DFT results

Formula & Case & Theory & Effective coordination number of Al & Mean bond length of Al [Å] & Effective coordination number of Si & Mean bond length of Si [Å] & Effective coordination number of N & Mean bond length of N [Å] \\
\hline
layered hexagonal (held flat) AlN with Si on 6.25% of the cation sites and compensating vacancies on 2.08% of the cation sites & stress-free, one quasi-random Al44Si3N48 cell & r²SCAN+rVV10 & 4.6 & 1.938 & 4.2 & 1.816 & 4.5 & 1.929 \\